Computed values

gaseous InCl(NMe2), name: chloro(dimethylamido)indium
functional: binary-encounter-Bethe (BEB) theory on Hartree-Fock orbitals with an ωB97M-V threshold
remark: not checked against measurements
maximum total electron ionization cross section σ_max: 15.0 Å²
electron impact energy at maximum σ_ion: 72 eV

gaseous IrHF3, name: trifluorohydridoiridium
functional: binary-encounter-Bethe (BEB) theory on Hartree-Fock orbitals with an ωB97M-V threshold
remark: not checked against measurements; its ionization threshold is unsure; Hartree-Fock's electronic state may differ from DFT's
maximum total electron ionization cross section σ_max: 7.59 Å²
electron impact energy at maximum σ_ion: 111 eV

gaseous ReO2Cl3, name: trichlorodioxorhenium
functional: binary-encounter-Bethe (BEB) theory on Hartree-Fock orbitals with an ωB97M-V threshold
remark: not checked against measurements; Hartree-Fock's electronic state may differ from DFT's
maximum total electron ionization cross section σ_max: 14.4 Å²
electron impact energy at maximum σ_ion: 82 eV

gaseous BMe(NH2), name: amido(methyl)boron
functional: binary-encounter-Bethe (BEB) theory on Hartree-Fock orbitals with an ωB97M-V threshold
remark: not checked against measurements
maximum total electron ionization cross section σ_max: 7.63 Å²
electron impact energy at maximum σ_ion: 72 eV

gaseous BCl3(PH3), name: trichloro(phosphine)boron
functional: binary-encounter-Bethe (BEB) theory on Hartree-Fock orbitals with an ωB97M-V threshold
remark: not checked against measurements
maximum total electron ionization cross section σ_max: 15.5 Å²
electron impact energy at maximum σ_ion: 68 eV

gaseous SnCl(OH), name: chloro(hydroxo)tin
functional: binary-encounter-Bethe (BEB) theory on Hartree-Fock orbitals with an ωB97M-V threshold
remark: not checked against measurements
maximum total electron ionization cross section σ_max: 8.58 Å²
electron impact energy at maximum σ_ion: 70 eV

gaseous ZrF3, name: zirconium trifluoride
functional: binary-encounter-Bethe (BEB) theory on Hartree-Fock orbitals with an ωB97M-V threshold
remark: not checked against measurements; Hartree-Fock's electronic state may differ from DFT's
maximum total electron ionization cross section σ_max: 6.55 Å²
electron impact energy at maximum σ_ion: 110 eV

gaseous Hf(OMe), name: methoxohafnium
functional: binary-encounter-Bethe (BEB) theory on Hartree-Fock orbitals with an ωB97M-V threshold
remark: not checked against measurements; its ionization threshold is unsure; Hartree-Fock's electronic state may differ from DFT's
maximum total electron ionization cross section σ_max: 10.5 Å²
electron impact energy at maximum σ_ion: 60 eV

gaseous MoO2Cl2, name: dichlorodioxomolybdenum
functional: binary-encounter-Bethe (BEB) theory on Hartree-Fock orbitals with an ωB97M-V threshold
remark: not checked against measurements; Hartree-Fock's electronic state may differ from DFT's
maximum total electron ionization cross section σ_max: 11.3 Å²
electron impact energy at maximum σ_ion: 86 eV

gaseous MoHCl, name: chlorohydridomolybdenum
functional: binary-encounter-Bethe (BEB) theory on Hartree-Fock orbitals with an ωB97M-V threshold
remark: not checked against measurements; Hartree-Fock's electronic state may differ from DFT's
maximum total electron ionization cross section σ_max: 9.05 Å²
electron impact energy at maximum σ_ion: 67 eV

gaseous TaMeCl2, name: dichloro(methyl)tantalum
functional: binary-encounter-Bethe (BEB) theory on Hartree-Fock orbitals with an ωB97M-V threshold
remark: not checked against measurements; Hartree-Fock's electronic state may differ from DFT's; a ground state's spin is unsure
maximum total electron ionization cross section σ_max: 13.9 Å²
electron impact energy at maximum σ_ion: 70 eV

gaseous HfEt(NMe2)2, name: bis(dimethylamido)(ethyl)hafnium
functional: binary-encounter-Bethe (BEB) theory on Hartree-Fock orbitals with an ωB97M-V threshold
remark: not checked against measurements; Hartree-Fock's electronic state may differ from DFT's
maximum total electron ionization cross section σ_max: 26.3 Å²
electron impact energy at maximum σ_ion: 72 eV